DFT results

Nb4ZnGe [No. 124] was studied in r²SCAN, where its electric field gradient (EFG) V_zz at niobium nuclei equals 3.42 ×10²¹ V/m², its (V_xx − V_yy)/V_zz at the Nb site equals 0.81, its size of the Nb NMR quadrupolar coupling C_Q equals 26.4 MHz, its position of the highest-frequency peak in the niobium NQR spectrum equals 4.16 MHz, its electric field gradient (EFG) V_zz at zinc nuclei equals 2.55 ×10²¹ V/m² and its (V_xx − V_yy)/V_zz at the Zn site equals 0.00.
K2PtF8 [No. 12] was studied in r²SCAN, where its electric field gradient (EFG) V_zz at potassium nuclei equals -1.68 ×10²¹ V/m², its (V_xx − V_yy)/V_zz at the K site equals 0.36, its size of the K NMR quadrupolar coupling C_Q equals 2.45 MHz and its position of the highest-frequency peak in the potassium NQR spectrum equals 1.25 MHz.
Within r²SCAN+rVV10, Ba2TeBr2 [No. 164] is found to have an electric field gradient (EFG) V_zz at barium nuclei of 2.68 ×10²¹ V/m², a (V_xx − V_yy)/V_zz at the Ba site of 0.00, a size of the Ba NMR quadrupolar coupling C_Q of 15.3 MHz, a position of the highest-frequency peak in the barium NQR spectrum of 7.65 MHz, an electric field gradient (EFG) V_zz at tellurium nuclei of -3.60 ×10²¹ V/m² and a (V_xx − V_yy)/V_zz at the Te site of 0.00.
Within r²SCAN, alpha-Li4Zn(PO4)2 is found to have an electric field gradient (EFG) V_zz at zinc nuclei of -1.17 ×10²¹ V/m², a (V_xx − V_yy)/V_zz at the Zn site of 0.58, a size of the Zn NMR quadrupolar coupling C_Q of 3.45 MHz and a position of the highest-frequency peak in the zinc NQR spectrum of 0.977 MHz.
Mn2Fe2Ni2GaAl [No. 115] was studied in r²SCAN, where its electric field gradient (EFG) V_zz at iron nuclei equals -1.69 ×10²¹ V/m², its (V_xx − V_yy)/V_zz at the Fe site equals 0.88, its electric field gradient (EFG) V_zz at nickel nuclei equals -0.42 ×10²¹ V/m², its (V_xx − V_yy)/V_zz at the Ni site equals 0.85, its size of the Ni NMR quadrupolar coupling C_Q equals 1.63 MHz and its position of the highest-frequency peak in the nickel NQR spectrum equals 0.907 MHz.
Within r²SCAN, Ni4InSb [No. 63] is found to have an electric field gradient (EFG) V_zz at indium nuclei of -13.7 ×10²¹ V/m², a (V_xx − V_yy)/V_zz at the In site of 0.24, a size of the In NMR quadrupolar coupling C_Q of 256 MHz, a position of the highest-frequency peak in the indium NQR spectrum of 42.4 MHz, an electric field gradient (EFG) V_zz at antimony nuclei of 6.28 ×10²¹ V/m² and a (V_xx − V_yy)/V_zz at the Sb site of 0.59.
SrCdCl4 [No. 88] was studied in r²SCAN+rVV10, where its electric field gradient (EFG) V_zz at chlorine nuclei equals 9.20 ×10²¹ V/m², its (V_xx − V_yy)/V_zz at the Cl site equals 0.40, its size of the Cl NMR quadrupolar coupling C_Q equals 18.2 MHz and its position of the highest-frequency peak in the chlorine NQR spectrum equals 9.32 MHz.
CrRh6Al5 [No. 71] was studied in r²SCAN, where its electric field gradient (EFG) V_zz at chromium nuclei equals -1.79 ×10²¹ V/m², its (V_xx − V_yy)/V_zz at the Cr site equals 0.29, its size of the Cr NMR quadrupolar coupling C_Q equals 6.50 MHz and its position of the highest-frequency peak in the chromium NQR spectrum equals 3.30 MHz.
YAuIn [No. 194] was studied in r²SCAN, where its electric field gradient (EFG) V_zz at yttrium nuclei equals 0.26 ×10²¹ V/m², its (V_xx − V_yy)/V_zz at the Y site equals 0.00, its electric field gradient (EFG) V_zz at indium nuclei equals 3.13 ×10²¹ V/m², its (V_xx − V_yy)/V_zz at the In site equals 0.00, its size of the In NMR quadrupolar coupling C_Q equals 58.4 MHz and its position of the highest-frequency peak in the indium NQR spectrum equals 9.73 MHz.
Within r²SCAN, CaMg2Ga10 [No. 69] is found to have an electric field gradient (EFG) V_zz at calcium nuclei of 1.46 ×10²¹ V/m², a (V_xx − V_yy)/V_zz at the Ca site of 0.49, a size of the Ca NMR quadrupolar coupling C_Q of 1.44 MHz, a position of the highest-frequency peak in the calcium NQR spectrum of 0.301 MHz, an electric field gradient (EFG) V_zz at magnesium nuclei of 0.25 ×10²¹ V/m² and a (V_xx − V_yy)/V_zz at the Mg site of 0.52.
Within r²SCAN, DyPdTl [No. 189] is found to have an electric field gradient (EFG) V_zz at thallium nuclei of -18.7 ×10²¹ V/m² and a (V_xx − V_yy)/V_zz at the Tl site of 0.34.
GePN3 [P21] was studied in r²SCAN, where its electric field gradient (EFG) V_zz at germanium nuclei equals -12.5 ×10²¹ V/m², its (V_xx − V_yy)/V_zz at the Ge site equals 0.44, its size of the Ge NMR quadrupolar coupling C_Q equals 59.4 MHz, its position of the highest-frequency peak in the germanium NQR spectrum equals 9.75 MHz, its electric field gradient (EFG) V_zz at phosphorus nuclei equals -5.18 ×10²¹ V/m² and its (V_xx − V_yy)/V_zz at the P site equals 0.36.
Y5Mg4Hf [No. 123] was studied in r²SCAN, where its electric field gradient (EFG) V_zz at hafnium nuclei equals 10.7 ×10²¹ V/m², its (V_xx − V_yy)/V_zz at the Hf site equals 0.00, its size of the Hf NMR quadrupolar coupling C_Q equals 874 MHz and its position of the highest-frequency peak in the hafnium NQR spectrum equals 187 MHz.
Within r²SCAN+U, NaCeP2O7 [No. 62] is found to have an electric field gradient (EFG) V_zz at sodium nuclei of -0.74 ×10²¹ V/m², a (V_xx − V_yy)/V_zz at the Na site of 0.31, a size of the Na NMR quadrupolar coupling C_Q of 1.85 MHz and a position of the highest-frequency peak in the sodium NQR spectrum of 0.939 MHz.
Within r²SCAN, HfNiAl2 [Cmcm] is found to have an electric field gradient (EFG) V_zz at hafnium nuclei of -15.1 ×10²¹ V/m², a (V_xx − V_yy)/V_zz at the Hf site of 0.40, a size of the Hf NMR quadrupolar coupling C_Q of 1227 MHz, a position of the highest-frequency peak in the hafnium NQR spectrum of 259 MHz, an electric field gradient (EFG) V_zz at nickel nuclei of 3.84 ×10²¹ V/m² and a (V_xx − V_yy)/V_zz at the Ni site of 0.40.
Within r²SCAN+U+rVV10, Cs4FeO3 [P-1] is found to have an electric field gradient (EFG) V_zz at iron nuclei of 6.64 ×10²¹ V/m² and a (V_xx − V_yy)/V_zz at the Fe site of 0.21.